## CaSi2B2O8 [Pnma]
HSE06 hybrid DFT results
remark: of the electrons alone, at long wavelengths
refr. index: 1.62
birefringence Δn: 0.00561
measured: refractive index = 1.633 (danburite, at 589 nm), size of the birefringence = 0.006 (danburite, single crystal, at 589 nm)

## sphalerite (zinc sulfide)
r²SCAN0 results
remark: of the electrons alone, at long wavelengths
refr. index: 2.21
birefringence Δn: 0.000
measured: refractive index = 2.35 (cubic, at 633 nm, bulk); ZnS (wurtzite, P63mc): size of the birefringence = 0.02